First-principles data

## aqueous-phase F⁻-induced B–O cleavage of the borosilicate glass model B(OH)2–OSi(OH)3, 4 further explicit waters, etchant at 1 mol/L, associative path
B3LYP-D4/C-PCM results
remark: this method missed its lab check
Gibbs free energy rise ΔG (25 °C, between the two barrier-defining points of ωB97M-V): 60.0 kJ/mol

## splitting of the silicon model compound SiH2(SiH3)-SiH3 at the Si-Si bond by the OH⁻ anion in water, 2 further explicit waters, etchant at 1 mol/L, associative path
B3LYP-D4/C-PCM results
remark: this method missed its lab check
Gibbs free energy rise ΔG (25 °C, between the two barrier-defining points of ωB97M-V): 60.6 kJ/mol

## the aqueous cleavage of the Si-Si bond of Si(SiH3)F2-SiH3 (a cluster model of silicon) by F⁻, 2 further explicit waters, etchant at 1 mol/L, associative path
B3LYP-D4/C-PCM results
remark: this method missed its lab check
Gibbs free energy rise ΔG (25 °C, between the two barrier-defining points of ωB97M-V): 75.3 kJ/mol

## Si-Si oxidation step for SiGe in aqueous H2O2 (cluster model: Si(OH)3-Si(SiH3)2GeH3), 3 further explicit waters, etchant at 1 mol/L, multistep oxidation
B3LYP-D4/C-PCM results
remark: this method missed its lab check
Gibbs free energy rise ΔG (25 °C, between the two barrier-defining points of ωB97M-V): 85.7 kJ/mol

## oxidation of the Si-Si bond of SiH(OH)2-SiH3 (Si cluster model) by peracetic acid(aq) with HF(aq), 3 further explicit waters, etchant at 1 mol/L, its parts already together, multistep oxidation
B3LYP-D4/C-PCM results
remark: this method missed its lab check
Gibbs free energy rise ΔG (25 °C, between the two barrier-defining points of ωB97M-V): 46.6 kJ/mol

## the aqueous cleavage of the Ge-Si bond of GeH2(SiH3)-SiH3 (a cluster model of SiGe) by HF, 6 further explicit waters, etchant at 1 mol/L, direct path with no adduct
B3LYP-D4/C-PCM results
remark: this method missed its lab check; ωB97M-V's barriers for Ge and SiGe are far above those from measured etch rates
Gibbs free energy rise ΔG (25 °C, between the two barrier-defining points of ωB97M-V): 178.2 kJ/mol

## wet-etch step in which HCl in water breaks the Al-As bond of the AlAs cluster model AlCl2(H2O)-AsH2, 3 further explicit waters, etchant at 1 mol/L, its parts already together, a path on which the metal first binds the new group
B3LYP-D4/C-PCM results
remark: this method missed its lab check; the metal has fewer neighbors than in many solids, so may react far more easily than its film; the metal may hold too few waters; ωB97M-V's barriers on metals are below measured ones
Gibbs free energy rise ΔG (25 °C, between the two barrier-defining points of ωB97M-V): 44.2 kJ/mol

## the aqueous cleavage of the Ge-Si bond of GeH(OH)2-SiH3 (a cluster model of SiGe) by acid hydrolysis with H3O⁺, 3 further explicit waters, etchant at 1 mol/L, dissociative path
B3LYP-D4/C-PCM results
remark: this method missed its lab check; probably too high, as the hydronium must stay beside the bond; ωB97M-V's barriers for Ge and SiGe are far above those from measured etch rates
Gibbs free energy rise ΔG (25 °C, between the two barrier-defining points of ωB97M-V): 203.3 kJ/mol

## aqueous SiF3-CH2Si(OH)3 + H3O⁺ acid hydrolysis reaction (Si–C cleavage, cluster model of SiC or SiCO), 3 further explicit waters, etchant at 1 mol/L, associative path
B3LYP-D4/C-PCM results
remark: this method missed its lab check; probably too high, as the hydronium must stay beside the bond
Gibbs free energy rise ΔG (25 °C, between the two barrier-defining points of ωB97M-V): 188.1 kJ/mol

## In-O bond breaking by HF(aq) plus H3O⁺(aq) in In2O3 modeled as an In(OH)2(H2O)-OIn(OH)2(H2O) cluster, 3 further explicit waters, etchant at 1 mol/L, its parts already together, a path on which the metal first binds the new group
B3LYP-D4/C-PCM results
remark: this method missed its lab check; a structure keeps a stray imaginary mode; the metal has fewer neighbors than in many solids, so may react far more easily than its film; the metal may hold too few waters; ωB97M-V's barriers on metals are below measured ones; forms with a further bridge, which can be much lower, were left out
Gibbs free energy rise ΔG (25 °C, between the two barrier-defining points of ωB97M-V): 34.3 kJ/mol

## hydrolysis of the Zn–S bond in the ZnS cluster model Zn(OH)(H2O)2-SH by H2O in aqueous solution, 3 further explicit waters, in pure water, hydrolysis
B3LYP-D4/C-PCM results
remark: this method missed its lab check; the metal has fewer neighbors than in many solids, so may react far more easily than its film; the metal may hold too few waters; ωB97M-V's barriers on metals are below measured ones
Gibbs free energy rise ΔG (25 °C, between the two barrier-defining points of ωB97M-V): 68.2 kJ/mol

## HF2⁻ attack on Si(SiH3)3-H (a cluster representing silicon) with Si–H cleavage in water, 6 further explicit waters, etchant at 1 mol/L, associative path
B3LYP-D4/C-PCM results
remark: this method missed its lab check
Gibbs free energy rise ΔG (25 °C, between the two barrier-defining points of ωB97M-V): 114.7 kJ/mol

## wet-etch step in which HCl in water breaks the V-O bond of the V2O5 cluster model VO(OH)2-OVO(OH)2, 3 further explicit waters, etchant at 1 mol/L, its parts already together, a path on which the metal first binds the new group
B3LYP-D4/C-PCM results
remark: this method missed its lab check; the metal has fewer neighbors than in many solids, so may react far more easily than its film; the metal may hold too few waters; ωB97M-V's barriers on metals are below measured ones; forms with a further bridge, which can be much lower, were left out
Gibbs free energy rise ΔG (25 °C, between the two barrier-defining points of ωB97M-V): 42.5 kJ/mol

## aqueous cleavage of the Ge-Ge bond of Ge(OH)-Ge at a corner of a ten-atom cage cut from germanium and capped with H, as on a (111) face (a cluster model of germanium) by HF, 3 further explicit waters, etchant at 1 mol/L, associative path
B3LYP-D4/C-PCM results
remark: this method missed its lab check; rough, as its top isn't a saddle; ωB97M-V's barriers for Ge and SiGe are far above those from measured etch rates
Gibbs free energy rise ΔG (25 °C, between the two barrier-defining points of ωB97M-V): 138.0 kJ/mol

## the aqueous cleavage of the Ga-N bond of GaF2(H2O)-NHGa(OH)2(H2O) (a cluster model of GaN) by H2O2 (keeping its O-O bond), 3 further explicit waters, etchant at 1 mol/L, a path on which the metal first binds the new group
B3LYP-D4/C-PCM results
remark: this method missed its lab check; the metal has fewer neighbors than in many solids, so may react far more easily than its film; the metal may hold too few waters; ωB97M-V's barriers on metals are below measured ones; forms with a further bridge, which can be much lower, were left out
Gibbs free energy rise ΔG (25 °C, between the two barrier-defining points of ωB97M-V): 77.1 kJ/mol

## the aqueous cleavage of the Si-Br bond of Si(SiH3)3-Br (a cluster model of silicon after a halogen's etch) by HF2⁻, 6 further explicit waters, etchant at 1 mol/L, associative path
B3LYP-D4/C-PCM results
remark: this method missed its lab check
Gibbs free energy rise ΔG (25 °C, between the two barrier-defining points of ωB97M-V): 34.9 kJ/mol

## aqueous cleavage of the Si-Ge bond of SiH-Ge at a corner of a ten-atom cage cut from silicon and capped with H, as on a (111) face, with Si elsewhere (a cluster model of SiGe) by HF2⁻, 3 further explicit waters, etchant at 1 mol/L, associative path
B3LYP-D4/C-PCM results
remark: this method missed its lab check; rough, as its top isn't a saddle; ωB97M-V's barriers for Ge and SiGe are far above those from measured etch rates
Gibbs free energy rise ΔG (25 °C, between the two barrier-defining points of ωB97M-V): 112.7 kJ/mol

## the aqueous cleavage of the Si-N bond of SiH(OH)2-NHSiH3 (a cluster model of silicon nitride) by H3PO4 with H3O⁺, 3 further explicit waters, etchant at 1 mol/L, its parts already together, associative path
B3LYP-D4/C-PCM results
remark: this method missed its lab check; ωB97M-V's Si-N barriers are far below those from measured etch rates
Gibbs free energy rise ΔG (25 °C, between the two barrier-defining points of ωB97M-V): 14.1 kJ/mol

## Ta–O bond cleavage in TaO(OH)2-OTaO(OH)2 (a cluster model of Ta2O5) by aqueous NH2OH attacking through its O atom, 3 further explicit waters, etchant at 1 mol/L, a path on which the metal first binds the new group
B3LYP-D4/C-PCM results
remark: this method missed its lab check; the metal has fewer neighbors than in many solids, so may react far more easily than its film; the metal may hold too few waters; ωB97M-V's barriers on metals are below measured ones; forms with a further bridge, which can be much lower, were left out
Gibbs free energy rise ΔG (25 °C, between the two barrier-defining points of ωB97M-V): 58.1 kJ/mol

## the aqueous cleavage of the Ge-H bond of Ge(GeH3)3-H (a cluster model of germanium) by F⁻ with NH4⁺, 3 further explicit waters, etchant at 1 mol/L, its parts already together, direct path with no adduct
B3LYP-D4/C-PCM results
remark: this method missed its lab check; ωB97M-V's barriers for Ge and SiGe are far above those from measured etch rates
Gibbs free energy rise ΔG (25 °C, between the two barrier-defining points of ωB97M-V): 148.1 kJ/mol

## the aqueous cleavage of the Si-Si bond of Si(SiH3)3-SiH3 (a cluster model of silicon) by HF with H3O⁺, 3 further explicit waters, etchant at 1 mol/L, its parts already together, direct path with no adduct
B3LYP-D4/C-PCM results
remark: this method missed its lab check
Gibbs free energy rise ΔG (25 °C, between the two barrier-defining points of ωB97M-V): 192.4 kJ/mol

## the aqueous cleavage of the Si-Si bond of Si(OH)3-SiH(SiH3)2 (a cluster model of silicon) by HF2⁻, 3 further explicit waters, etchant at 1 mol/L, associative path
B3LYP-D4/C-PCM results
remark: this method missed its lab check
Gibbs free energy rise ΔG (25 °C, between the two barrier-defining points of ωB97M-V): 53.4 kJ/mol

## aqueous cleavage of the Si-O bond of Si(OH)3-OB(OH)3⁻ (a cluster model of borosilicate glass) by OH⁻ with N(CH3)4⁺, 3 further explicit waters, etchant at 1 mol/L, its parts already together, associative path
B3LYP-D4/C-PCM results
remark: this method missed its lab check
Gibbs free energy rise ΔG (25 °C, between the two barrier-defining points of ωB97M-V): 79.5 kJ/mol